Crystal	System	Method	Remark	Theoretical initial band gap of the slab (before the kick) [eV]
H-passivated Si(100)-2×1 (one H on every dimer atom) after an uptake of 0.8 HCl/nm²	recoil ejection of H from the surface, kick along the outward normal to the H atom, which has 1 H-Si bond to the surface and lies 0.49 Å below the highest atom, 1.18 nm² cell at 0 K	DFT (r2SCAN)	on a coarse k-mesh that may miss the band edges	1.74